| Formula | Space group | System | Method | Remark | Result |
|---|---|---|---|---|---|
| (100)-oriented InGaAl3P5 surface | Imm2 | 7.8 Å thick film | optB88-vdW | - | VBM depth below vacuum 5.64 eV |
| Ca2MgPt7P3 | I-4m2 | neutral vacant platinum site (site 4 of 4), supercell of 26 atoms | PBEsol | - | density of states N(E) averaged over approximately EF ± 0.4 eV 0.387 states/eV per atom |
| ZrRuCoGa | F-43m | substitutional manganese on the cobalt site, x_Mn = 25% | LDA | - | density of states N(E) averaged over approximately EF ± 0.4 eV 0.541 states/eV per atom; spin polarization ratio near the Fermi energy -32.71 %; total spin moment per cell 1.335 μ_B; maximum atom-resolved spin moment 1.291 μ_B |
| (100)-oriented ErTiSi surface | P4/nmm | 4.0 Å thick film | r2SCAN | doubtful | work function φ 3.16 eV |
| Sc2ZrNiCu2Al3 | Amm2 | neutral Zr-on-Cu antisite, 36-atom cell, from the pure elements | r2SCAN | - | formation enthalpy 2.77 eV |
| Zr2TaSe5Te | Cm | - | vdW-DF3-opt1 | - | V/N 24.4 Å³/atom |
| BaTeS3 | Pnma | (001) surface, 16.5 Å film | HSE06 | - | calculated Eg 2.82 eV |
| KCr5S8 | C2/m | neutral S vacancy (site 2 of 4), 28-atom cell, from the pure elements | SevenNet-0 (machine-learned potential) | not the ground state | formation enthalpy 2.07 eV |
| Cd3SSe2 | P31m | substitutional arsenic on the selenium site (site 2 of 2), 1/12 substitution | PBEsol | - | calculated width of the largest electronic gap close to EF 0.585 eV; calculated electronic gap between occupied and empty levels 0.000 eV |
| Sc4AuSeS2 | P2/m | neutral N interstitial, 32-atom cell | HSE06 | - | density of states N(E) averaged over approximately EF ± 0.4 eV 0.408 states/eV per atom |
| Ag3Zn2Al6 | R-3m | substitutional gallium on the aluminum site (next to 9 Al and 3 Zn), 1/24 substitution | r2SCAN | - | substitution energy 0.14 eV |
| Ga6Al2N5As3 | P1 | neutral As interstitial, 32-atom cell | r2SCAN | - | maximum host-atom displacement 1.471 angstrom |